Simulation summary

compound & space group & method & width of hyperbolic range [eV] & mean interband ε2 from 800 to 2500 nm \\
\hline
Al$_{2}$RuSc$_{5}$ & Pbam & DFT (r2SCAN) & 0.00 & 36 \\
D022 Pd$_{3}$Ta & I4/mmm & DFT (r2SCAN) & 0.00 & 12 \\
CrIr$_{2}$Rh$_{5}$ & I4/mmm & DFT (r2SCAN) & 0.00 & 78 \\
CuSc$_{4}$Zr & P4/mmm & DFT (r2SCAN) & 0.00 & 41 \\
AlMoNi$_{6}$ & P4/mmm & DFT (r2SCAN) & 0.00 & 53 \\
Al$_{3}$La$_{5}$Mg & P6$_{3}$/mcm & DFT (r2SCAN) & 0.00 & 42 \\
BaMg$_{2}$Tl$_{2}$ & I4/mmm & DFT (r2SCAN) & 0.00 & 23 \\
La2ScGa & P21/m & DFT (r2SCAN) & 0.00 & 45 \\
NiPt$_{5}$Sc$_{6}$ & Cmmm & DFT (r2SCAN) & 0.00 & 11 \\
CoNiZn$_{2}$ & I4/mmm & DFT (r2SCAN) & 0.00 & 44 \\
GaIrSrZn$_{2}$ & P4/mmm & DFT (r2SCAN) & 0.00 & 2.0 \\
AlPtSSc$_{2}$ & P4/nmm & DFT (r2SCAN) & 0.09 & 26 \\